Calculated properties

BiLa3Sb3Y (space group Immm)
functional: r²SCAN
mixing enthalpy with respect to I4/mmm La4Sb3Bi and I4/mmm Y4Sb3Bi: 18.60 meV per atom